DFT results

trigonal TiSi3O8 [P3m1, no. 156] by GLLB-SC (remark: doubtful) -> average electron effective mass 5.94 mₑ
rhombohedral InAlO3 [R3m, no. 160], under biaxial strain of -2.25% in the (10-10) plane by PBE -> average volume per atom 11.0 A^3/atom